DFT results

Task: estimate the r2SCAN meta-GGA result for Cd₂GeON₂ [Cc, monoclinic].
Answer: magnetic moment 0.00 μB per atom

Q: What does r2SCAN+rVV10 with HSE06 band edges give for the LiF(001) (rock salt type)/Y(0001) interface?
A: The electron barrier is 4.14 eV.

Task: estimate the r2SCAN meta-GGA result for Ti2AlN [P63/mmc].
Answer: density 4.34 g/cm³, energy above competing phases -41 meV/atom, cohesive energy 5.73 eV/atom and states at Fermi level 0.46 per eV per atom
Experimentally, it has a density of 4.29 g/cm³ (H phase, from X-ray lattice parameters).

Q: What does r2SCAN+rVV10 give for Sc₆CuSn₂ [P-62m, hexagonal]?
A: The computed band gap is 0.00 eV.

Q: What does HSE06 with r2SCAN's spin-orbit shift give for MoS2 on HfSe2?
A: The computed lower sheet's gap is 1.13 eV and the computed upper sheet's gap is 2.07 eV.

Task: estimate the r2SCAN+rVV10 result for Bi₃Se₄(0001) deposited on PbF₂(111) (remark: this method failed a lab check: work of separation).
Answer: work of separation 0.335 J/m²

Q: What does r2SCAN+rVV10 give for KH(100) deposited on hexagonal CuAlO₂(10-10)?
A: The work of separation is 0.348 J/m², the shortest distance across is 1.66 Å and the interface dipole is -1.30 eV.

Task: estimate the r2SCAN+rVV10 with HSE06 band edges result for BaZrO₃(100) grown on TiCoSb(100), fit 2.
Answer: valence offset (film less substrate) -2.50 eV and conduction offset (film less substrate) 0.782 eV

Task: estimate the r2SCAN+rVV10 result for BaMoO₃(100) deposited on AlSb(100) (remark: this method failed a lab check: work of separation).
Answer: work of separation 1.17 J/m²

Task: estimate the r2SCAN meta-GGA result for ThNi₂RuBe₂(201) [Cmmm, orthorhombic] (spin-paired calculation).
Answer: work function 3.86 eV

Q: What does r2SCAN+rVV10 give for the TeO₂(101) (paratellurite type)/Ag(001) interface?
A: The spacing is 2.31 Å.

Q: What does r2SCAN+rVV10 with HSE06 band edges give for Ti₂AlC(0001) on top of ZnO(10-10) (remark: this method failed a lab check: a barrier's change between two metals on one substrate)?
A: The electron barrier is 0.0208 eV and the hole barrier is 2.50 eV.

Q: What does r2SCAN+rVV10 give for Pm-3m RuAl(100) on P21/c HfO2(11-1)?
A: The shortest distance across is 1.98 Å and the interface dipole is 0.0988 eV.

Task: estimate the r2SCAN+rVV10 with HSE06 band edges result for LiBr(100) grown on SrP(10-10).
Answer: valence offset (film less substrate) -3.84 eV and conduction offset (film less substrate) 1.16 eV

Q: What does r2SCAN+rVV10 give for CeO₂(111) deposited on hexagonal BN(0001), fit 2?
A: The work of separation is 0.345 J/m², the shortest distance across is 1.57 Å and the interface dipole is -0.501 eV.

Task: estimate the r2SCAN+rVV10 result for WSe₂(0001) deposited on AlGa₃N₄(010) [wurtzite (11-20)].
Answer: work of separation 0.381 J/m², shortest distance across 3.10 Å and interface dipole -0.322 eV

Task: estimate the r2SCAN+rVV10 result for BaO(100) deposited on BaO₂(001).
Answer: work of separation 0.879 J/m², shortest distance across 2.55 Å and interface dipole -0.873 eV

Task: estimate the r2SCAN with HSE06 band edges result for La/amorphous Al₂O₃ (remark: a learned potential made the glass; doubtful).
Answer: hole barrier 4.90 eV

Task: estimate the r2SCAN meta-GGA result for Ta₃MoCo₂B₄ [Pmm2, orthorhombic].
Answer: volume 10.7 Å³ per atom

Q: What does r2SCAN+rVV10 give for Fm-3m Co2MnGe(100) on Fm-3m MgO(100)?
A: The shortest distance across is 2.01 Å and the interface dipole is 1.76 eV.

Task: estimate the r2SCAN+rVV10 result for Ta₂GaC(0001) deposited on hexagonal BN(0001) (remark: this method failed a lab check: work of separation).
Answer: work of separation 0.740 J/m²

Q: What does r2SCAN+rVV10 with HSE06 band edges give for BaF₂(110) grown on YNiSb(100), fit 3?
A: The valence offset (film less substrate) is -6.50 eV and the conduction offset (film less substrate) is 1.94 eV.

Task: estimate the r2SCAN+rVV10 result for Na₂O(111) deposited on Na₃P(10-10).
Answer: work of separation 0.316 J/m², shortest distance across 2.27 Å and interface dipole -0.286 eV

Q: What does r2SCAN+rVV10 give for NaCl(110) deposited on AgYTe₂(100)?
A: The work of separation is 0.464 J/m², the shortest distance across is 2.61 Å and the interface dipole is -1.45 eV.